{"formula": "Al2In4PSb5", "sg": "P3m1, No. 156", "xc": "SevenNet-0 (machine-learned potential)", "lowest Γ-point phonon frequency excluding acoustic modes (imaginary reported as negative) [cm^-1]": 21.30}